Simulation summary

Task: estimate the DFT-r2SCAN result for a pair made of a F interstitial and a substitutional C impurity in diamond-cubic germanium (at the measured lattice, charge +1, Cs symmetry, atom: the defect's F, with 2 Ge as neighbours).
Answer: Ge–F–Ge valence angle 150 deg